- PtTa(001) surface (space group Pmma), 19.9 Å thin film: rev-vdW-DF2 (remark: doubtful: it includes the strain energy of another functional's geometry) surface energy 2.7 J/m2
- AgS₂Y(001) surface (space group P-42₁m), 12.2 Å thin film: HISS (remark: doubtful: it includes the strain energy of another functional's geometry) surface energy 0.6 J/m2
- I₃K₂Rb(11-20) surface (space group P-3m1), 12.6 Å thin film: r2SCAN surface energy 0.2 J/m2
- NiPo (space group P63/mmc), (10-10) surface, 3.6 Å film: PET-MAD-S 1.6 (machine-learned potential) surface energy 0.6 J/m2
- C₄NZr₅(010) surface (space group Immm), 4.6 Å thin film: HSE06 (remark: doubtful: it includes the strain energy of another functional's geometry) surface energy 1.8 J/m2
- VCrMnSi (space group F-43m), (110) surface, 6.0 Å film: PET-OMat-S (machine-learned potential) surface energy 2.3 J/m2
- Al₃Mn₄Ta(110) surface (space group P4/mmm), 10.6 Å thin film: SOGGA (remark: doubtful: it includes the strain energy of another functional's geometry) surface energy 2.1 J/m2
- Cd₅HgO₆(010) surface (space group C2/m), 5.0 Å thin film: r2SCAN surface energy 1.6 J/m2